Calculated properties

According to PET-MAD-S 1.6 (machine-learned potential), Nb4CdGaC2 [P-6m2, hexagonal] has a lowest optical phonon frequency at Γ (imaginary shown as negative) of 69.32 cm⁻¹.
At the LDA level, Mn3FePd2 [P4/mmm] shows a density of states N(E) averaged over approximately EF ± 0.2 eV of 0.899 states/eV per atom, a spin polarisation of the electronic states near the Fermi level of 25.85 % and a largest local spin magnetic moment μ_spin of 3.550 μ_B.
According to LDA, Sc5Ni [C2/m, monoclinic] (under 8 GPa pressure) has an atomic volume of 17.8 Å³/atom.
According to PBEsol, K5CuO2Te [P4/mmm, tetragonal] has an atomic volume of 28.2 Å³/atom.
According to LDA, C12H12N2Se2 [P-1, triclinic] has a directional harmonic mean hole mass ⟨1/mh*⟩⁻¹ of 1.942 m0.
At the r²SCAN level, Ti4C3As [R-3m, rhombohedral] shows a density of states N(E) averaged over approximately EF ± 0.2 eV of 0.326 states/eV per atom.
At the r²SCAN level, ScTiMn2Cu8Ga4 [I4/mmm, tetragonal] shows an atomic volume of 13.5 Å³/atom.
According to B3PW91, CuGaSi2O6 [R3, rhombohedral] has a computed E_gap of 2.61 eV.
According to WC, RbLiAgF6 [P-31c, trigonal] (remark: doubtful: the average over energy may be far from the value at the Fermi level itself, and can even change the other way) has a density of states N(E) averaged over approximately EF ± 0.4 eV of 0.605 states/eV per atom.
At the r2SCAN+D3(BJ) level, C24H18NPS [P-1, triclinic] (under 2 GPa pressure) shows a directional harmonic mean hole mass ⟨1/mh*⟩⁻¹ of 3.576 m0.
According to r2SCANh, BaLaCuS2Se [Cmcm, orthorhombic] has a computed E_gap of 2.15 eV.
At the EAM (force field) level, Ag5Cu3 [Amm2] (+0.8% uniaxial strain along [010]) shows an atomic volume of 15.5 Å³/atom.
At the HSE06 level, lithium orthoantimonate [I4/mmm, tetragonal] shows a computed direct band gap of 4.099 eV.
According to PET-MAD-S 1.6+D3(BJ) (machine-learned potential), CsTlCu2Cl4 [I222] has an atomic volume of 29.0 Å³/atom.
At the r²SCAN level, BaCa2Sn [Cmcm, orthorhombic] (+1.6% (001) biaxial strain, out-of-plane dimension fixed) shows a density of states N(E) averaged over approximately EF ± 0.2 eV of 0.342 states/eV per atom, a strain energy Es of 3.583 meV atom⁻¹ and an average in-plane stress (σxx + σyy)/2 (tensile > 0) of 0.866 GPa.
According to HISS, Zr2TiCo2Si3 [Cmc21] (-1% biaxial strain in the (001) plane) has a density of states N(E) averaged over approximately EF ± 0.4 eV of 0.429 states/eV per atom, a strain energy Es of 3.788 meV atom⁻¹ and an average in-plane stress (σxx + σyy)/2 (tensile > 0) of -4.344 GPa.